Calculated properties

Cu self-diffusion along the Σ11 (113)[1-10] symmetric tilt grain boundary in fcc Cu by DFT-PBEsol (remark: the same calculation in r2SCAN missed its lab check) -> Cu vacancy migration energy along [1-10] 0.27 eV, Cu vacancy migration energy along [33-2] 0.74 eV, Cu self-interstitial E$_{m}$ ∥ [1-10] 0.56 eV, Cu self-interstitial E$_{m}$ ∥ [33-2] 0.56 eV